Compound  Symmetry  Case  Theory  Formation energy E_f [eV]
Cd₅MgTe₆  P4̄m2  Mg_Cd⁰ center (site 1 of 3), relative to the pure elements, supercell of 24 atoms  r²SCAN+D3(BJ)  -1.01